Task: estimate the r2SCAN+rVV10 result for an ultrathin sheet of monoclinic Cr₃CoTe₈ (C2/m) (N = 2 layers).
Answer: electronic density of states near the Fermi level (within about 0.2 eV) 0.463 states/eV per atom, spin polarization near the Fermi level 14.98 % and maximum spin magnetic moment on a single atom 3.041 μ_B

Task: estimate the OFR2 result for the hexagonal V₄AlC₂P (112̄0) surface (P6̄m2) (film 7.4 angstroms in thickness).
Answer: electronic density of states near the Fermi level (within about 0.2 eV) 0.810 states/eV per atom

Q: What does r2SCAN+SOC give for the rhombohedral YTaN₂ (101̄0) surface (R3̄m) (film 4.6 angstroms in thickness)?
A: The electronic density of states near the Fermi level (within about 0.2 eV) is 0.195 states/eV per atom.

Q: What does DFT (PBEsol) give for the (10-10) surface of Ir5Co (P-62m) (12.1 Å film) (remark: not the ground state)?
A: The electronic density of states near the Fermi level (within about 0.2 eV) is 1.303 states/eV per atom, the spin polarization near the Fermi level is -6.50 % and the maximum spin magnetic moment on a single atom is 1.517 μ_B.

Q: What does hybrid DFT (HSE06) give for the monoclinic La₂PdZn (110) surface (P2₁/m) (film 10.6 angstroms in thickness)?
A: The electronic density of states near the Fermi level (within about 0.2 eV) is 0.822 states/eV per atom.

Q: What does r2SCAN+rVV10+SOC give for hexagonal BaMgCu₂ (P6₃/mmc)?
A: The electronic density of states near the Fermi level (within about 0.2 eV) is 0.560 states/eV per atom.

Task: estimate the hybrid DFT (HSE06) result for the (11-20) surface of Hf2CSe (R3m) (10.1 Å film).
Answer: electronic density of states near the Fermi level (within about 0.2 eV) 0.218 states/eV per atom

Task: estimate the DFT (r2SCAN) result for Sc4HfN4 (R-3m).
Answer: electronic density of states near the Fermi level (within about 0.2 eV) 0.358 states/eV per atom, polycrystalline shear modulus in the Voigt-Reuss-Hill approximation 99.95 GPa, Young's modulus (Voigt–Reuss–Hill average) 249.3 GPa, elastic stiffness constant C11 378.8 GPa, elastic stiffness constant C12 86.81 GPa and elastic stiffness constant C13 64.45 GPa

Task: estimate the r2SCAN+rVV10 result for the (0001) surface of Pd3Ag (P63/mmc) (9.1 Å film).
Answer: electronic density of states near the Fermi level (within about 0.2 eV) 1.209 states/eV per atom

Task: estimate the HSE12s result for the monoclinic Pt₂Pd₅ (001) surface (C2/m) (film 12.2 angstroms in thickness).
Answer: electronic density of states near the Fermi level (within about 0.2 eV) 1.097 states/eV per atom

Q: What does hybrid DFT (HSE06) give for the tetragonal Pd₄P (001) surface (I4₁/a) (film 11.1 angstroms in thickness)?
A: The electronic density of states near the Fermi level (within about 0.2 eV) is 0.332 states/eV per atom.

Q: What does DFT (PBEsol) give for the trigonal TaTi₂C₃ (101̄0) surface (P3̄m1) (film 10.7 angstroms in thickness)?
A: The electronic density of states near the Fermi level (within about 0.2 eV) is 0.322 states/eV per atom.